Computed values

## Pd5InGe (P4/mmm)
r2SCAN results
4d orbital population per Pd atom (occupied states): 9.3
occupied Pd 4d band centre relative to E_F: -2.69 eV
5s orbital population per In atom (occupied states): 1.1
occupied In 5s band centre relative to E_F: -6.00 eV
5p orbital population per In atom (occupied states): 1.9
occupied In 5p band centre relative to E_F: -3.49 eV

## Fe2PdPt8 (C2/m)
r2SCAN results
3d orbital population per Fe atom (occupied states): 6.4
occupied Fe 3d band centre relative to E_F: -3.96 eV
4d orbital population per Pd atom (occupied states): 9.3
occupied Pd 4d band centre relative to E_F: -2.81 eV
5d orbital population per Pt atom (occupied states): 9.0
occupied Pt 5d band centre relative to E_F: -3.45 eV

## Li3Ce2PuS6 (C2/m)
r2SCAN results
3p orbital population per S atom (occupied states): 4.8
normalized first moment of the occupied S 3p projected density of states about the VBM: -3.33 eV

## CrMnRuSi (Imm2)
r2SCAN results
3d orbital population per Cr atom (occupied states): 5.0
occupied Cr 3d band centre relative to E_F: -2.37 eV
3d orbital population per Mn atom (occupied states): 5.7
occupied Mn 3d band centre relative to E_F: -3.01 eV
4d orbital population per Ru atom (occupied states): 7.5
occupied Ru 4d band centre relative to E_F: -3.07 eV

## SrMgGe (P-62m)
r2SCAN results
4s orbital population per Ge atom (occupied states): 1.7
occupied Ge 4s band centre relative to E_F: -8.10 eV
4p orbital population per Ge atom (occupied states): 4.3
occupied Ge 4p band centre relative to E_F: -1.77 eV

## YCoF6 (C2)
r2SCAN+U results
4d orbital population per Y atom (occupied states): 0.9
normalized first moment of the occupied Y 4d projected density of states about the VBM: -2.55 eV
3d orbital population per Co atom (occupied states): 6.6
normalized first moment of the occupied Co 3d projected density of states about the VBM: -4.29 eV
2p orbital population per F atom (occupied states): 5.6
normalized first moment of the occupied F 2p projected density of states about the VBM: -1.98 eV

## C5H6N4OS (C2/c)
r2SCAN+rVV10 results
2p orbital population per N atom (occupied states): 3.5
normalized first moment of the occupied N 2p projected density of states about the VBM: -5.32 eV
3p orbital population per S atom (occupied states): 4.4
normalized first moment of the occupied S 3p projected density of states about the VBM: -1.33 eV

## Cs2CuF4 (Cmce)
r2SCAN+U results
5p orbital population per Cs atom (occupied states): 5.9
normalized first moment of the occupied Cs 5p projected density of states about the VBM: -5.84 eV
3d orbital population per Cu atom (occupied states): 9.1
normalized first moment of the occupied Cu 3d projected density of states about the VBM: -2.55 eV
2p orbital population per F atom (occupied states): 5.8
normalized first moment of the occupied F 2p projected density of states about the VBM: -2.12 eV